Formula & Space group & Case & Method & Remark & Result \\
\hline
Pt3SeTe5 & P31m & (10-10) surface, 12.1 Å film & GGA-PBEsol & - & specific surface energy 0.94 J/m² \\
SrPd2In & P63/mmc & (10-10) surface, 7.9 Å film & r²SCAN & - & specific surface energy 1.11 J/m² \\
ordered Cd$_{0.8}$Zn$_{0.2}$S & R3m & - & GGA-PBEsol & without LO-TO splitting & highest phonon wavenumber at q = 0 (without LO–TO splitting) 323 1/cm \\
stannite Cu2CdSnSe4 & I-42m & Co substituting for Cu, 1 in 8 & r²SCAN & doubtful: the moment doesn't fit the electron count, so bands are partly filled on this k-mesh & total spin magnetic moment of the cell 2.37 Bohr magnetons; highest spin moment of any atom 2.239 Bohr magnetons \\
CdHgSnSiP$_{4}$ & Ama2 & - & PET-MAD-S 1.6 (machine-learned potential) & - & VRH shear modulus G 31.34 GPa; Hill-averaged Young's modulus 81.40 GPa; highest zone-center phonon frequency of the computed cell 499.7 1/cm; mixing enthalpy with respect to Ama2 Hg$_{2}$SnSiP$_{4}$ and Ama2 Cd$_{2}$SnSiP$_{4}$ -2.423 meV atom⁻¹; Poisson's ratio (Voigt–Reuss–Hill average) 0.299; polycrystalline longitudinal sound velocity 4.587 km/s \\
Sr$_{2}$Pd$_{3}$ & C2/c & Ca substituting for Sr, 1 in 12 & GGA-PBEsol & - & ΔE$_{sub}$ -0.07 eV \\
Na$_{2}$CuN & P4/mmm & - & GGA-PBEsol & - & DOS near E$_{F}$ (about ±0.4 eV) 0.325 states/eV per atom \\
LiBa$_{3}$Ta$_{2}$O$_{9}$ & P$\bar{3}$m1 & neutral interstitial B, 30-atom cell & rMS-RPBEl & - & DOS near E$_{F}$ (about ±0.4 eV) 0.125 states/eV per atom \\
orthorhombic Cr$_{2}$B & - & - & r²SCAN+rVV10 & doubtful: it includes the strain energy of another functional's geometry & heat of formation -0.24 eV per atom \\
RbGeF2Cl & P21/m & O substituting for Cl, 1 in 6 & r²SCAN & - & total spin magnetic moment of the cell 1 Bohr magnetons; highest spin moment of any atom 0.200 Bohr magnetons \\
CsYSnCl6 & P312 & (11-20) surface, 14.3 Å film & HSE12s & - & CBM depth below vacuum 2.34 eV \\
IrNiO4 & I41md & - & r²SCAN & doubtful; without LO-TO splitting & highest phonon wavenumber at q = 0 (without LO–TO splitting) 783 1/cm \\